compound, symmetry, case, method, remark, energy of the overall reaction per atom removed [eV]
solid Cu, Fm-3m, etch reaction Cu(s) + HCOOH(g) → Cu(HCOO)(g) + 0.5 H2(g), RPBE//r²SCAN+rVV10, only r2SCAN+rVV10 has a lab check's verdict, 2.37
amorphous HfO2 with 6.7 F per nm², -, "reaction Hf* + 4 F* + 3 Ga(NMe2)3(g) → Hf vacancy + HfF(NMe2)3(g) + 3 GaF(NMe2)2(g) at a top Hf atom (originally bonded to 5 F and 1 O), 1.19 nm² cell", ωB97M-V//r²SCAN+rVV10, "r2SCAN+rVV10 missed its lab check on which materials etch; one patch of a glass that a learned potential made; the surface is metastable, as it has a lower form", 5.83
amorphous AlF₃ model, -, "reaction Al* + 3 F* + 2 SiI4(g) → Al vacancy + AlFI2(g) + 2 SiFI3(g) at a top Al atom (originally bonded to 5 F), in-plane supercell area: 1.39 nm2", rev-vdW-DF2//r²SCAN+rVV10, r2SCAN+rVV10 missed its lab check on which materials etch; one site of one small amorphous model, 3.37
(101̄4) MgCl₂ surface, -, "reaction Mg* + 2 Cl* + H2O(g) → Mg vacancy + MgCl(OH)(g) + HCl(g) at a top Mg atom (originally bonded to 5 Cl), in-plane supercell area: 1.56 nm2", HSE06-D3(BJ)//r²SCAN+rVV10, r2SCAN+rVV10 missed its lab check on which materials etch, 4.38
fluorinated α-Al₂O₃ (0001) surface with an F coverage of 15.3 nm⁻², -, "reaction Al* + 3 F* + TMEDA(g) → Al vacancy + AlF3(TMEDA)(g) (TMEDA = tetramethylethylenediamine) at a top Al atom (originally bonded to 3 O and 3 F), in-plane supercell area: 1.37 nm2", HSE06-D3(BJ)//r²SCAN+rVV10, not checked against measurements, 2.49
amorphous HfF4, -, "reaction Hf* + 4 F* + Zn(C2H5)2(g) → Hf vacancy + HfF3(C2H5)(g) + ZnF(C2H5)(g) at a top Hf atom (originally bonded to 6 F), 1.39 nm² cell", RPBE//r²SCAN+rVV10, r2SCAN+rVV10 missed its lab check on which materials etch; one site of one small amorphous model, 1.74
β-ZrF₄(100) with one added ZrF₄ unit, -, "reaction Zr* + 4 F* + 3 Zn(C2H5)2(g) → ZrF(C2H5)3(g) + 3 ZnF(C2H5)(g) at the added Zr atom (originally bonded to 6 F), in-plane supercell area: 1.54 nm2", HSE06-D3(BJ)//r²SCAN+rVV10, r2SCAN+rVV10 missed its lab check on which materials etch, 5.26
amorphous GaF₃ model, -, "reaction Ga* + 3 F* + Hacac(g) → Ga vacancy + GaF2(acac)(g) + HF(g) at a top Ga atom (originally bonded to 5 F), in-plane supercell area: 1.39 nm2", rev-vdW-DF2//r²SCAN+rVV10, r2SCAN+rVV10 missed its lab check on which materials etch; one site of one small amorphous model, 1.54